wurtzite-type GaN with scandium substituted on 33.3% of the cation sites, film orientation (0001), 0% biaxial strain, single quasi-random Ga32Sc16N48 supercell, mono-domain by DFT (r2SCAN) (remark: not checked against measurements) => piezoelectric tensor element e33 1.64 C m⁻², piezoelectric tensor element e31 -0.52 C m⁻², piezoelectric tensor element e15 -0.24 C m⁻², effective piezoelectric stress coefficient e31,f of a clamped film -1.36 C m⁻²
polar Pca2₁ HfO2 containing Sr on 3.12% of cation sites together with compensating O-site vacancies on 1.56% of O sites, (001) film with ε_xx = ε_yy = +1% in the film plane, one quasirandom Hf31SrO63 supercell, monodomain, index 1 for the long axis, index 3 for the polarization direction relative to fluorite by r2SCAN+rVV10 (remark: not checked against measurements) => piezoelectric tensor element e33 -1.68 C m⁻², piezoelectric tensor element e31 -2.03 C m⁻², piezoelectric tensor element e32 -1.65 C m⁻², piezoelectric tensor element e15 -0.39 C m⁻², piezoelectric tensor element e24 0.47 C m⁻²
polar Pca2₁ HfO2 containing Sc on 6.25% of cation sites together with compensating O-site vacancies on 1.56% of O sites, (111) film with ε_xx = ε_yy = +2% in the film plane, one quasirandom Hf30Sc2O63 supercell, monodomain, index 1 for the long axis, index 3 for the polarization direction relative to fluorite by DFT (PBEsol) (remark: not checked against measurements) => piezoelectric tensor element e33 -1.21 C m⁻², piezoelectric tensor element e31 -2.32 C m⁻², piezoelectric tensor element e32 -1.58 C m⁻², piezoelectric tensor element e15 -0.37 C m⁻², piezoelectric tensor element e24 0.68 C m⁻²
wurtzite-structure AlN containing 25 at.% beryllium and 25 at.% silicon relative to total cations, cell and ions relaxed to zero stress, one Al24Be12Si12N48 SQS cell, single ferroelectric domain by DFT (r2SCAN) (remark: not checked against measurements) => piezoelectric tensor element e33 1.03 C m⁻², piezoelectric tensor element e31 -0.30 C m⁻², piezoelectric tensor element e15 -0.13 C m⁻², effective piezoelectric stress coefficient e31,f of a clamped film -0.55 C m⁻²
wurtzite-structure AlN containing 8.33 at.% calcium and 8.33 at.% germanium relative to total cations, cell and ions relaxed to zero stress, one Al40Ca4Ge4N48 SQS cell, single ferroelectric domain by r2SCAN+rVV10 (remark: not checked against measurements) => piezoelectric tensor element e33 1.44 C m⁻², piezoelectric tensor element e31 -0.54 C m⁻², piezoelectric tensor element e15 -0.37 C m⁻², effective piezoelectric stress coefficient e31,f of a clamped film -1.01 C m⁻²
wurtzite GaN with Mg on 16.7% of the cation sites and Zr on 16.7% of the cation sites, stress-free, one quasi-random Ga32Mg8Zr8N48 cell, single domain by hybrid DFT (HSE06) (remark: not checked against measurements) => piezoelectric tensor element e33 1.76 C m⁻², piezoelectric tensor element e31 -0.49 C m⁻², piezoelectric tensor element e15 -0.27 C m⁻², effective piezoelectric stress coefficient e31,f of a clamped film -1.28 C m⁻²
Pca2_1 ZrO2:(Al,Ce) with 6.25% Al and 3.12% Ce on the cation sublattice and 1.56% charge-compensating V_O on the O sublattice, at zero stress, single quasirandom Zr29Al2CeO63 supercell without domain walls, tensor axes: 1 long axis, 3 along P (P = 0 in fluorite) by DFT (PBEsol) (remark: not checked against measurements) => piezoelectric tensor element e33 -1.69 C m⁻², piezoelectric tensor element e31 -1.21 C m⁻², piezoelectric tensor element e32 -1.69 C m⁻², piezoelectric tensor element e15 -0.14 C m⁻², piezoelectric tensor element e24 0.85 C m⁻²
Ti-substituted Pca2₁ Hf0.5Zr0.5O2, 12.5% of cation sites, (111) film with ε_xx = ε_yy = 0% in the film plane, one quasirandom Hf14Zr14Ti4O64 supercell, monodomain, index 1 for the long axis, index 3 for the polarization direction relative to fluorite by r2SCAN+rVV10 (remark: not checked against measurements) => piezoelectric tensor element e33 -2.26 C m⁻², piezoelectric tensor element e31 -3.51 C m⁻², piezoelectric tensor element e32 -2.58 C m⁻², piezoelectric tensor element e15 -0.54 C m⁻², piezoelectric tensor element e24 0.68 C m⁻²
polar Pca2₁ ZrO2 containing Sr on 3.12% of cation sites together with compensating O-site vacancies on 1.56% of O sites, at zero stress, single quasirandom Zr31SrO63 supercell without domain walls, tensor axes: 1 long axis, 3 along P (P = 0 in fluorite) by hybrid DFT (HSE06) (remark: not checked against measurements) => piezoelectric tensor element e33 -1.31 C m⁻², piezoelectric tensor element e31 -1.83 C m⁻², piezoelectric tensor element e32 -1.84 C m⁻², piezoelectric tensor element e15 -0.33 C m⁻², piezoelectric tensor element e24 0.56 C m⁻²
Pca2_1 HfO2:(La,Gd) with 6.25% La and 6.25% Gd on the cation sublattice and 3.12% charge-compensating V_O on the O sublattice, at zero stress, single quasirandom Hf28La2Gd2O62 supercell without domain walls, tensor axes: 1 long axis, 3 along P (P = 0 in fluorite) by DFT (LDA) (remark: not checked against measurements) => piezoelectric tensor element e33 -0.71 C m⁻², piezoelectric tensor element e31 0.45 C m⁻², piezoelectric tensor element e32 -0.84 C m⁻², piezoelectric tensor element e15 0.21 C m⁻², piezoelectric tensor element e24 0.98 C m⁻²
polar Pca2₁ ZrO2 containing Zn on 3.12% of cation sites together with compensating O-site vacancies on 1.56% of O sites, at zero stress, single quasirandom Zr31ZnO63 supercell without domain walls, tensor axes: 1 long axis, 3 along P (P = 0 in fluorite) by DFT (r2SCAN) (remark: not checked against measurements) => piezoelectric tensor element e33 -1.32 C m⁻², piezoelectric tensor element e31 -1.86 C m⁻², piezoelectric tensor element e32 -1.89 C m⁻², piezoelectric tensor element e15 -0.26 C m⁻², piezoelectric tensor element e24 0.69 C m⁻²
polar Pca2₁ ZrO2 containing Mn on 6.25% of cation sites together with compensating O-site vacancies on 3.12% of O sites, at zero stress, single quasirandom Zr30Mn2O62 supercell without domain walls, tensor axes: 1 long axis, 3 along P (P = 0 in fluorite) by hybrid DFT (HSE06) (remark: not checked against measurements) => piezoelectric tensor element e33 -1.01 C m⁻², piezoelectric tensor element e31 -1.60 C m⁻², piezoelectric tensor element e32 -1.63 C m⁻², piezoelectric tensor element e15 -0.26 C m⁻², piezoelectric tensor element e24 0.53 C m⁻²
polar Pca2₁ ZrO2 containing La on 6.25% of cation sites together with compensating O-site vacancies on 1.56% of O sites, (111) film with ε_xx = ε_yy = 0% in the film plane, one quasirandom Zr30La2O63 supercell, monodomain, index 1 for the long axis, index 3 for the polarization direction relative to fluorite by DFT (LDA) (remark: not checked against measurements) => piezoelectric tensor element e33 -1.77 C m⁻², piezoelectric tensor element e31 -1.07 C m⁻², piezoelectric tensor element e32 -1.69 C m⁻², piezoelectric tensor element e15 -0.17 C m⁻², piezoelectric tensor element e24 0.75 C m⁻²
Hf,C-codoped wurtzite Al0.67Sc0.33N with 2.08% of the cation sites occupied by Hf and 2.08% of the anion sites by C, cell and ions relaxed to zero stress, one Al31Sc16HfCN47 SQS cell, single ferroelectric domain by hybrid DFT (HSE06) (remark: not checked against measurements) => piezoelectric tensor element e33 2.77 C m⁻², piezoelectric tensor element e31 -0.74 C m⁻², piezoelectric tensor element e15 -0.20 C m⁻², effective piezoelectric stress coefficient e31,f of a clamped film -2.65 C m⁻²
Ge-substituted Pca2₁ Hf0.5Zr0.5O2, 6.25% of cation sites, (111) film with ε_xx = ε_yy = +1% in the film plane, one quasirandom Hf15Zr15Ge2O64 supercell, monodomain, index 1 for the long axis, index 3 for the polarization direction relative to fluorite by DFT (PBEsol) (remark: not checked against measurements) => piezoelectric tensor element e33 -1.76 C m⁻², piezoelectric tensor element e31 -2.71 C m⁻², piezoelectric tensor element e32 -1.87 C m⁻², piezoelectric tensor element e15 -0.55 C m⁻², piezoelectric tensor element e24 0.75 C m⁻²
HfO2 in the polar orthorhombic (Pca2₁) phase with anion-site N (3.12%) and compensating vacancies on 1.56% of the O sites, Hf32O61N2 cell, single-domain (111) film at +2% equibiaxial strain, index 1 for the long axis and 3 for the direction of polarization with respect to fluorite by DFT (LDA) (remark: not checked against measurements) => piezoelectric tensor element e33 -1.13 C m⁻², piezoelectric tensor element e31 -1.69 C m⁻², piezoelectric tensor element e32 -1.34 C m⁻², piezoelectric tensor element e15 -0.27 C m⁻², piezoelectric tensor element e24 0.67 C m⁻²
wurtzite ZnO with aluminum substituted on 12.5% of cation sites and a compensating cation-vacancy concentration of 6.25% of cation sites, cell and ions relaxed to zero stress, one Zn39Al6O48 SQS cell, single ferroelectric domain by DFT (r2SCAN) (remark: not checked against measurements) => piezoelectric tensor element e33 1.27 C m⁻², piezoelectric tensor element e31 -0.62 C m⁻², piezoelectric tensor element e15 -0.45 C m⁻², effective piezoelectric stress coefficient e31,f of a clamped film -1.24 C m⁻²
wurtzite-type AlN with scandium substituted on 27.1% of the cation sites, film orientation (0001), +1% biaxial strain, single quasi-random Al35Sc13N48 supercell, mono-domain by DFT (r2SCAN) (remark: not checked against measurements) => piezoelectric tensor element e33 2.49 C m⁻², piezoelectric tensor element e31 -0.66 C m⁻², piezoelectric tensor element e15 -0.18 C m⁻², effective piezoelectric stress coefficient e31,f of a clamped film -2.10 C m⁻²
polar orthorhombic HfO2 (space group Pca2_1) with 6.25% of the cations replaced by La and 6.25% by Nb, at zero stress, single quasirandom Hf28La2Nb2O64 supercell without domain walls, tensor axes: 1 long axis, 3 along P (P = 0 in fluorite) by DFT (r2SCAN) (remark: not checked against measurements) => piezoelectric tensor element e33 -1.51 C m⁻², piezoelectric tensor element e31 -2.32 C m⁻², piezoelectric tensor element e32 -1.57 C m⁻², piezoelectric tensor element e15 -0.36 C m⁻², piezoelectric tensor element e24 0.67 C m⁻²
polar orthorhombic (Pca21) ZrO2 with Sr on 3.12% of the cation sites and Ta on 6.25% of the cation sites, stress-free, one quasi-random Zr29Ta2SrO64 cell, single domain, axis 1 the long one and 3 along the polarization as counted from fluorite by DFT (LDA) (remark: not checked against measurements) => piezoelectric tensor element e33 -1.77 C m⁻², piezoelectric tensor element e31 -1.31 C m⁻², piezoelectric tensor element e32 -1.67 C m⁻², piezoelectric tensor element e15 -0.16 C m⁻², piezoelectric tensor element e24 0.81 C m⁻²
polar Pca2₁ Hf0.5Zr0.5O2 containing Sr on 6.25% of cation sites together with compensating O-site vacancies on 3.12% of O sites, (111) film with ε_xx = ε_yy = 0% in the film plane, one quasirandom Hf15Zr15Sr2O62 supercell, monodomain, index 1 for the long axis, index 3 for the polarization direction relative to fluorite by DFT (PBEsol) (remark: not checked against measurements) => piezoelectric tensor element e33 -1.34 C m⁻², piezoelectric tensor element e31 -1.13 C m⁻², piezoelectric tensor element e32 -1.71 C m⁻², piezoelectric tensor element e15 -0.26 C m⁻², piezoelectric tensor element e24 0.57 C m⁻²
wurtzite AlN with Mg on 12.5% of the cation sites and Hf on 12.5% of the cation sites, stress-free, one quasi-random Al36Mg6Hf6N48 cell, single domain by hybrid DFT (HSE06) (remark: not checked against measurements) => piezoelectric tensor element e33 2.46 C m⁻², piezoelectric tensor element e31 -0.74 C m⁻², piezoelectric tensor element e15 -0.26 C m⁻², effective piezoelectric stress coefficient e31,f of a clamped film -1.98 C m⁻²
wurtzite-structure AlN containing 8.33 at.% strontium and 8.33 at.% silicon relative to total cations, cell and ions relaxed to zero stress, one Al40Sr4Si4N48 SQS cell, single ferroelectric domain by hybrid DFT (HSE06) (remark: not checked against measurements) => piezoelectric tensor element e33 1.27 C m⁻², piezoelectric tensor element e31 -0.45 C m⁻², piezoelectric tensor element e15 -0.40 C m⁻², effective piezoelectric stress coefficient e31,f of a clamped film -0.86 C m⁻²
Mg,O-codoped wurtzite GaN with 8.33% of the cation sites occupied by Mg and 8.33% of the anion sites by O, cell and ions relaxed to zero stress, one Ga44Mg4N44O4 SQS cell, single ferroelectric domain by hybrid DFT (HSE06) (remark: not checked against measurements) => piezoelectric tensor element e33 0.85 C m⁻², piezoelectric tensor element e31 -0.45 C m⁻², piezoelectric tensor element e15 -0.31 C m⁻², effective piezoelectric stress coefficient e31,f of a clamped film -0.67 C m⁻²